When the conversion of adsorbed CH3C(CH2)CHC(CH3)CH2O and adsorbed oxygen into adsorbed CH3C(CH)CHC(CH3)CH2O and adsorbed OH on Ru(10-11) is calculated with r2SCAN+rVV10//rev-vdW-DF2 (remark: not checked against measurements), the reaction energy (each species adsorbed separately) is -0.01 eV.
We ran optB88-vdW//rev-vdW-DF2 on the reaction SiBrI2* → SiBrI* + I* on Si-terminated NbSi2(10-12) (remark: not checked against measurements) and found that its reaction energy (each species adsorbed separately) is -0.45 eV.
We ran optB88-vdW//rev-vdW-DF2 on the reaction Rh(acac)(CO)2* + H* → Rh(CO)2* + Hacac* on Rh(111) (Hacac: acetylacetone (enol), acac: acetylacetonate) (remark: this method puts whole depositions too far uphill) and found that its reaction energy (each species adsorbed separately) is 0.45 eV.
When the reaction CH3NCH2* → CH3NCH* + H* on Hf/N-terminated HfN(100) is calculated with RPBE//rev-vdW-DF2 (remark: not checked against measurements; the program warned about an electronic state), the reaction energy (each species adsorbed separately) is 0.15 eV.
When loss of one Cl atom from adsorbed MoOCl4 to the surface, forming MoOCl3* and Cl*, on Si-terminated Mo5Si3(110) is calculated with RPBE//rev-vdW-DF2 (remark: this method puts whole depositions too far uphill; a bond is so stretched that an adsorbate may be little more than its pieces), the reaction energy (each species adsorbed separately) is -1.22 eV.
When the reaction La-O + H2O → La-OH + H-O of one molecule with one La-O bond in non-crystalline LaAlO3 (attack at La in 7-fold O coordination, breaking a typical 2.67 Å bond to O, which has 1 Al and 3 La nearest neighbors and bond angles of 100°, 102° and 103° with that bond) is calculated with r2SCAN+rVV10 (remark: this method missed its lab check on reaction energies; a learned potential made the glass; other bonds change too; the search is unsure in glasses with a metal; the molecule falls apart with no barrier; includes a lasting rearrangement of the glass), the reaction energy (from the free gas and the empty glass, negative if favourable) is -0.35 eV.
When the reaction H2* + I* → HI* + H* on Al-terminated γ-TiAl(110) is calculated with rev-vdW-DF2 (remark: not checked against measurements), the reaction energy (each species adsorbed separately) is 0.65 eV.
When the etch step Cl2(g) → Cl (on 1 N) + Cl (on 1 Si), with the surface's N-Si parted (Cl2 breaking its Cl-Cl bond) on pristine β-Si3N4(10-10) (1.32 nm² surface cell) is calculated with HSE06-D3(BJ)//r2SCAN+rVV10 (remark: not checked against measurements), the reaction energy (from the separated reactants to the product) is -4.07 eV.
When the reaction TiCpCl2* → TiCpCl* + Cl* on Si-terminated C49-TiSi2(021) (axes a < c < b) is calculated with optB88-vdW//rev-vdW-DF2 (remark: this method puts whole depositions too far uphill; the surface itself rearranges), the reaction energy (each species adsorbed separately) is -0.02 eV.
When the reaction Zr(Cp)* → Zr* + (Cp)* on Si-terminated ZrSi2(021) (axes c < a < b) is calculated with RPBE//rev-vdW-DF2 (remark: this method puts whole depositions too far uphill), the reaction energy (each species adsorbed separately) is 2.16 eV.
We ran rev-vdW-DF2//r2SCAN+rVV10 on the etch step *ReBr2 + *Br → ReBr3(g) (the Re is an adatom, and takes Br from the terrace) on Re(0001) with a terrace Br coverage of 1.0 nm⁻² (1.05 nm² surface cell) (remark: not checked against measurements; the initial surface has a lower form; the open-shell product is less sure) and found that its reaction energy (to the separated products) is 6.72 eV.
When loss of one H atom from adsorbed COOH to the surface, forming CO2* and H*, on Al-terminated Al3Ta(110) is calculated with optB88-vdW//rev-vdW-DF2 (remark: not checked against measurements), the reaction energy (each species adsorbed separately) is -0.15 eV.
We ran rev-vdW-DF2//r2SCAN+rVV10 on the reaction N-H* + HfI4 → N-HfI3* + HI on AlN(0001) with 3/4 ML NH2 and 1/4 ML NH3 on the top-layer Al atoms (1.00 nm² supercell) (remark: not checked against measurements; the adsorbed by-product has given its proton to another atom; the polar slab has an unscreened field) and found that its reaction energy (from the separated reactants to the adsorbed products) is -1.21 eV and its desorption energy of the gaseous product is 0.40 eV.
When the etch step *AlCl + *Cl → AlCl2(g) (the Al is an adatom, and takes Cl from the terrace) on (110) surface of RuAl with 4.0 terrace Cl per nm² (1.00 nm² surface cell) is calculated with rev-vdW-DF2//r2SCAN+rVV10 (remark: not checked against measurements; its electronic state is in doubt; r2SCAN+rVV10's magnetism here may be an artefact), the reaction energy (to the adsorbed products, before desorption) is 0.17 eV and the reaction energy (to the adsorbed product in its lowest form found) is 0.16 eV.
We ran optB88-vdW//rev-vdW-DF2 on the reaction CH3CH2OH* + F* → CH3CH2O* + HF* on W(110) (remark: not checked against measurements) and found that its reaction energy (each species adsorbed separately) is 0.14 eV.
We ran PBE0-D3(BJ) on r2SCAN+rVV10 geometries on the reaction Si-OH + HF → Si-F + H2O of one molecule with one Si-OH bond in amorphous SiO2 with one OH group to six Si (modelled as Si36O75H6) (at one 1.61 Å bond picked as typical, with the attacked Si bonded to 4 O, and the leaving O to 1 H and 1 Si at an angle of 124° to the bond) (remark: the same calculation in r2SCAN+rVV10 missed its lab check on reaction energies; the glass is a bond-switching model) and found that its reaction energy (from the free gas and the empty glass, with the by-product removed to the gas, negative if favourable) is -0.25 eV.